DFT results

Formula	Symmetry	Case	Method	Remark	Result
Ir (iridium)	Fm-3m	chlorine atoms randomly occupying iridium lattice sites, concentration of 2.9 per 100 host sites	r2SCAN on PBEsol geometries	-	density of states at the Fermi level 0.86 states/(eV atom)
Pd2Al3	P-3m1	free-standing 0.63 nm diameter [0001] nanowire, 10 atoms per repeat, as Al6Pd4	r²SCAN	-	density of states at the Fermi level (broadened, with the Fermi level inside its gap) 0.0086 states/(eV atom)
CoSi (cobalt monosilicide)	P213	suspended (111)-oriented film, 0.76 nm in thickness,, asymmetric 12-layer slab, Co-terminated top cut 0.71 Å above the underlying Si layer, ordered O adlayer of 3 atoms nm⁻² on top	r²SCAN	magnetic here, unlike the bulk, perhaps spuriously; functionals differ widely on its moments	density of states at the Fermi level (per atom of the conductor) 0.139 states/(eV atom)